Simulation summary

crystal, space group, system, method, result
W3Pd, P4/nmm, -, r²SCAN, density ρ 17.52 g cm⁻³; energy relative to competing phases 121 meV atom⁻¹; crystal binding energy relative to isolated atoms 6.91 eV/atom; electronic density of states at the Fermi level N(E_F) 0.92 per eV per atom
Sr6Mg2Sb2Te5, P-3m1, "neutral Te vacancy, Te-rich", r2SCAN+rVV10, ΔE_f 4.69 eV
Ba4As2Te, No. 122, -, r2SCAN+rVV10, density ρ 5.35 g cm⁻³; energy relative to competing phases -43 meV atom⁻¹; crystal binding energy relative to isolated atoms 4.12 eV/atom
copper titanium vanadium sulfide (CuTiVS4), No. 51, -, r²SCAN, density ρ 3.94 g cm⁻³; energy relative to competing phases -5 meV atom⁻¹; crystal binding energy relative to isolated atoms 4.78 eV/atom
Zr4MoC4N, No. 194, single copper impurity atom, r²SCAN, E_sol(Cu) 1.64 eV; solution energy of Cu referenced to its chemical potential at saturation 1.64 eV; relaxation volume of the Cu solute 10.3 Å^3; excess of the dissolution enthalpy at saturation over its element-referenced value 0.00 eV
yttrium tantalum tungsten oxide (Y5TaWO12), No. 2, (-1 2 1) facet, r²SCAN, surface energy 1.16 J/m²
titanium gallium nitride (Ti2Ga2N), No. 164, -, r²SCAN, volume 13.6 Å^3/atom
GaF3, R-3c, -, "r2SCAN, averaged at 300 K, over all directions", average hole effective mass 7.37 m0
Zn3Ga4Al3Ge3N13, No. 20, -, r²SCAN, E_form -0.72 eV/atom
BiSbS3, No. 198, -, r2SCAN+rVV10, density ρ 5.25 g cm⁻³; crystal binding energy relative to isolated atoms 3.18 eV/atom
lithium gallium nitride (Li3Ga5N6), No. 160, -, HSE, theoretical VBM–CBM gap 2.97 eV
intermetallic YIr3, No. 57, "neutral V_Ir defect, Ir-rich growth conditions", r²SCAN, ΔE_f 0.46 eV